Ba₅As₃ [No. 193], +4.5% (0001) biaxial strain, out-of-plane dimension fixed; PBEsol; theoretical band gap 0.0 eV
PbSn2HgSe4 [P2/m]; HSE06; theoretical band gap 0.0 eV
NiCu2Al4 [Cmmm], on the lattice of IrCu2Al4; HSEsol; theoretical band gap 0.0 eV
SnGeSTe [Pm], +3% uniaxial strain along [010]; HSE06; theoretical band gap 0.9 eV
trirutile ZnTa₂O₆, +1.5% (100) biaxial strain, out-of-plane dimension fixed; PBEsol; theoretical band gap 2.7 eV; vs experiment: unstrained ZnTa2O6 (Pbcn): band gap 4.36 eV
W4S6TeSe [Pm]; B1WC; theoretical band gap 1.3 eV
GaIn₃AlN₅ [No. 160], -1.5% [112̄0] uniaxial strain; HSE06; theoretical band gap 1.1 eV
In6S2Se2Te5 [C2/m], on the lattice of Sb6S2Se2Te5; TM; theoretical band gap 0.0 eV
NiH₃ [No. 221]; PBEsol+SOC; theoretical band gap 0.0 eV
VNO₂F₆ [No. 65]; DD-r²SCANH; theoretical band gap 7.8 eV
Sn₃Se₄Te₂ [No. 156], at 3 GPa; MS1; theoretical band gap 0.0 eV
Sc₂Nb₂Fe₂SiGe₃ [No. 8], (100) in-plane biaxial strain of -0.75%; HSE06; theoretical band gap 0.0 eV